{"compound": "Sr6NiIr", "space_group": "C2/m", "method": "r²SCAN+rVV10", "mean Bader basin volume (Sr) [Å³]": 35.1, "mean Bader basin volume (Ni) [Å³]": 54.6, "mean Bader basin volume (Ir) [Å³]": 60.9}
{"compound": "WTeSe", "space_group": "C2/m", "method": "r²SCAN+rVV10", "elastic constant (C44) [GPa]": 51.7, "elastic constant (C55) [GPa]": 29.7, "elastic constant (C66) [GPa]": 22.7, "elastic constant (C15) [GPa]": -10.0, "elastic constant (C25) [GPa]": -18.4, "elastic constant (C35) [GPa]": -48.9}